DFT results

Compound; Symmetry; System; Functional; Result; measured
HfGe; No. 194; initialized in the NiAs-type phase; AM05; "DOS near EF (about ±0.2 eV) 0.374 states/eV per atom; Fermi-surface average of vF 4.436 10⁵ m/s; relative total energy (Fm3̄m phase taken as zero) 125.3 meV atom⁻¹"; -
BaCu₂S₂; No. 141; (001) biaxial strain, ε = -1%; HSE03; calculated smallest valence-to-conduction band gap at the same k-point 2.500 eV; unstrained BaCu2S2 (α, Pnma): band gap 2.3 eV